Within AK13, Y3ScO6 (R3, No. 146) (remark: doubtful) is found to have a harmonic mean of the directional hole effective masses of 2.811 m0.

MnGeO2 (Cmc21, No. 36) ((010)-plane biaxial strain: +1%) was studied in r2SCAN+rVV10, where its harmonic mean of the directional hole effective masses equals 1.727 m0, its largest atomic spin magnetic moment equals 4.383 μB, its energy difference ΔE with respect to the unstrained lattice equals 1.025 meV/atom and its mean in-plane normal stress in the tension-positive convention equals 1.360 GPa.

C5H6IN3O2 (P212121, No. 19) (under 0.5 GPa) was studied in HSE06+D3(BJ) (remark: doubtful), where its harmonic mean of the directional hole effective masses equals 6.686 m0.

Within PBEsol, calcium metatantalate (P4/mmm, No. 123) (remark: doubtful) is found to have a harmonic mean of the directional hole effective masses of 1.452 m0.

Within r2SCAN+D3(BJ), C4H9N5 (C2/c, No. 15) ((001)-plane biaxial strain: -0.5%) (remark: doubtful) is found to have a harmonic mean of the directional hole effective masses of 4.014 m0.

Within optPBE-vdW, Ge4SnSe2Te3 (R-3m, No. 166) (remark: doubtful) is found to have a harmonic mean of the directional hole effective masses of 0.052 m0.

Within MS2, Cd6S2SeTe3 (Cm, No. 8) is found to have a harmonic mean of the directional hole effective masses of 0.222 m0.

Within rVV10, carbon diselenide (P42/mnm, No. 136) (under 4 GPa) (remark: doubtful) is found to have a harmonic mean of the directional hole effective masses of 0.481 m0.

Within r2SCAN, C10HgMn2O10 (P-1, No. 2) is found to have a harmonic mean of the directional hole effective masses of 3.782 m0.

Within r2SCAN-L, H2HgF4 (C2/m, No. 12) (remark: doubtful) is found to have a harmonic mean of the directional hole effective masses of 4.731 m0.

Mg2Sc2MnS6 (C2/m) was studied in PBEsol (remark: doubtful: the gap is so narrow that the bands may be inverted), where its harmonic mean of the directional hole effective masses equals 1.387 m0.

C8H22N2O20 (P-1) (at 4.5 GPa) was studied in HSE06+D3(BJ) (remark: doubtful), where its harmonic mean of the directional hole effective masses equals 2.261 m0.

Within r2SCAN+rVV10, CaClI (C2/m) (remark: doubtful) is found to have a harmonic mean of the directional hole effective masses of 1.071 m0.

Within vdW-DF-C09, LaPtSbO6 (P312, No. 149) (remark: doubtful) is found to have a harmonic mean of the directional hole effective masses of 2.400 m0.

HgGaSbSe (R3m) was studied in HSE06 (remark: doubtful: the gap is so narrow that the bands may be inverted), where its harmonic mean of the directional hole effective masses equals 0.068 m0.

In3Sc2N5 (C2/m, No. 12) was studied in PBEsol, where its harmonic mean of the directional hole effective masses equals 0.439 m0.

MgZn3STe3 (Amm2, No. 38) (ε_[100] = -2%, uniaxial) was studied in r2SCAN, where its harmonic mean of the directional hole effective masses equals 0.305 m0, its energy difference ΔE with respect to the unstrained lattice equals 2.304 meV/atom and its uniaxial normal stress (compression negative) equals -1.312 GPa.

europium diiodide (Pnma, No. 62) was studied in r2SCAN (remark: doubtful), where its harmonic mean of the directional hole effective masses equals 7.152 m0.

InAl5P2As4 (P3m1, No. 156) ((0001)-plane biaxial strain: -1%) was studied in PBEsol+SOC, where its harmonic mean of the directional hole effective masses equals 0.240 m0.

Within GFN1-xTB (tight binding), Ag2CaCl4 (C2/m, No. 12) (remark: doubtful: it relaxed to a cell whose proportions differ from the given one's by over 8%) is found to have a harmonic mean of the directional hole effective masses of 4.684 m0, a Voigt–Reuss–Hill shear modulus of 9.03 GPa, a Young's modulus (Voigt–Reuss–Hill average) of 24.25 GPa, an isotropic Poisson ratio (VRH) of 0.342 and a longitudinal wave speed cL in a polycrystal of 3.056 km/s.

Within r2SCAN, Pb2SnZnTe4 (Pm, No. 6) is found to have a harmonic mean of the directional hole effective masses of 0.530 m0 and an optical transition energy (median) of 3.320 eV.

Within rVV10, C2As2F12N2Te4 (P21/c, No. 14) (under 1 GPa) (remark: doubtful) is found to have a harmonic mean of the directional hole effective masses of 2.613 m0.

Ga2Al3NP4 (R3m, No. 160) was studied in r2SCAN, where its harmonic mean of the directional hole effective masses equals 0.317 m0.

C10H14O4Pt (P-1) (-2.4% biaxial strain in the (001) plane) was studied in rVV10 (remark: doubtful), where its harmonic mean of the directional hole effective masses equals 1.912 m0.

Within r2SCAN, Mg3Cd2HgSe6 (P3m1, No. 156) (under 4 GPa) is found to have a harmonic mean of the directional hole effective masses of 0.387 m0.

Within PBEsol, LaNaSeSO8 (P3m1, No. 156) (remark: doubtful) is found to have a harmonic mean of the directional hole effective masses of 2.364 m0.

C5H13Cl3N2Cd (P21, No. 4) (lattice parameters set to C5H13Cl3N2Zn values) was studied in rVV10 (remark: doubtful), where its harmonic mean of the directional hole effective masses equals 2.708 m0.

YCuS2 (C2/m, No. 12) was studied in SCAN, where its harmonic mean of the directional hole effective masses equals 0.785 m0.

Within r2SCAN, InSbF6 (R-3, No. 148) (lattice parameters set to InAsF6 values) (remark: doubtful) is found to have a harmonic mean of the directional hole effective masses of 4.816 m0.

Within PBEsol, Zn3P2O8 (P-1) (-1.5% uniaxial strain along [010]) is found to have a harmonic mean of the directional hole effective masses of 1.725 m0, an energy difference ΔE with respect to the unstrained lattice of 0.537 meV/atom and a uniaxial normal stress (compression negative) of -1.020 GPa.

indium monosulfide (Pnnm, No. 58) (shear strain of +1.5% between the [010] and [001] directions) was studied in BLYP, where its harmonic mean of the directional hole effective masses equals 0.566 m0.

Within r2SCAN+rVV10, C7H8N4Se (P21, No. 4) is found to have a harmonic mean of the directional hole effective masses of 3.313 m0.